Computed values

| crystal | system | theory | remark | result |
|---|---|---|---|---|
| I4/mcm CuAl2(101)/Pmn21 Cu2CdSiS4(010) | - | r²SCAN+rVV10 with HSE06 band edges | this method failed a lab check: a barrier's change between two metals on one substrate | Schottky barrier to the conduction band 0.76 eV; Schottky barrier to the valence band 1.60 eV |
| Al2O3 with a crystalline Zr3Mo metal gate, with 7 O/nm² at the interface | - | DFT (r2SCAN) | a learned potential made the glass; this method failed its lab check | effective work function of the metal on the dielectric 3.298 eV |
| P6/mmm YCo5(0001) on P63mc CdS(0001)A | - | r²SCAN+rVV10 with HSE06 band edges | this method failed a lab check: a barrier's change between two metals on one substrate | Schottky barrier to the conduction band 0.76 eV; Schottky barrier to the valence band 1.43 eV |
| TiC(111)/4H-SiC(000-1) interface with Pt substituted for Ti | 3.05×10¹⁴ atoms/cm² | hybrid DFT (HSE06) | a lone dopant may differ; an idealized interface; the same calculation in r2SCAN failed its lab check on Si and Ge | energy on the Ti site in the first atomic layer of TiC relative to the main interface site 0.00 eV; dopant energy on the Ti sublattice deep inside TiC, relative to the primary interface site 0.67 eV |
| VP/GaN(10-10) interface | - | r²SCAN with HSE06 band edges | this method failed its lab check | Schottky barrier to the conduction band 0.82 eV; Schottky barrier to the valence band 2.33 eV |
| I41/amd HfSiO4(110)/I4/mmm Na4OI2(001) interface | - | r²SCAN+rVV10 | - | ideal work of separation 0.34 J/m^2; minimum interfacial distance 2.46 Å; interface dipole 0.42 eV |
| ZrSe3 on InSe | - | HSE06 with r²SCAN's spin-orbit shift | - | calculated band gap of InSe 2.388 eV; calculated band gap of ZrSe3 1.222 eV |
| VN(110) (rock salt type) covered by Cd(0001) | - | r²SCAN+rVV10 | - | ideal work of separation 1.57 J/m^2; work of adhesion (capped at twice the metal surface energy) 0.92 J/m^2; Young contact angle θY 0 deg; interfacial separation 2.31 Å |